- Si(110) with an overlayer of SiO2, Si atom (bonded to 4 Si at 2.35 to 2.42 Å; 1.3 Å from the defect's centre; 0.5 Å into the Si from the interface) at an O vacancy (charge 0; 0.6 Å into the amorphous SiO2 from the interface) in a stack: r2SCAN ΔSCF on HSE06 geometries (remark: atoms' shifts narrowly missed their lab check; one small model of the interface; the frozen core made Si's shifts 12% too large in test molecules) defect-induced shift in the Si 2p binding energy of the same atom -0.68 eV
- c-Si, Te on a lattice site complexed with S on a lattice site, charge +2, atom: Si with 1 S at 2.28 Å and 3 Si at 2.33 to 2.37 Å, 2.3 Å from the defect: HSE06 ΔSCF on r2SCAN geometries (remark: such values missed their lab check; one k-point can split like atoms by about 0.3 eV; the frozen core may make Si's shifts 10 to 20% too large) Si 2p core-electron binding energy shift (ΔCEBE) relative to the pristine lattice 1.48 eV
- SiO2/4H-SiC (polar faces, model 2), Si atom (bonded to 4 O at 1.61 to 1.62 Å; 4.7 Å into the amorphous SiO2 from the interface at the C face (000-1) of 4H-SiC) in a stack: HSE06 ΔSCF (remark: atoms' shifts narrowly missed their lab check; one small model of the interface; the frozen core made Si's shifts 12% too large in test molecules; includes this model's interface dipole) Si 2p BE shift (reference: mean peak position inside the 4H-SiC) 2.85 eV